Calculated properties

| formula | symmetry | system | theory | remark | result |
|---|---|---|---|---|---|
| NbAl3 | I4/mmm | S migration by the interstitial mechanism | DFT (r2SCAN) | not checked against measurements; reaching this path from the most stable site may cost more | migration barrier for diffusion within the (001) plane (without zero-point energy) 1.04 eV; migration barrier for diffusion within the (001) plane (with zero-point energy) 1.02 eV |
| TiAlN2 | I41/amd | I migration by the interstitial mechanism, at rest I takes a site of N and pushes that atom out | PBEsol on rescaled r²SCAN geometries | not checked against measurements; the small cell strains the interstitial, raising its energy; the small cell strains the saddle, raising its energy; a lower path may have been missed; reaching this path from the most stable site may cost more; by separate channels that join only at a higher energy | migration barrier for diffusion within the (001) plane (without zero-point energy) 3.95 eV; migration barrier for diffusion within the (001) plane (with zero-point energy from r2SCAN) 3.94 eV |
| TiB2 | P6/mmm | Cl migration by the interstitial mechanism | PBEsol on rescaled r²SCAN geometries | not checked against measurements; one hop wasn't confirmed by a DFT saddle, so a barrier may be higher | migration barrier for diffusion within the (001) plane (without zero-point energy) 1.08 eV; migration barrier for diffusion within the (001) plane (with zero-point energy from r2SCAN) 1.05 eV |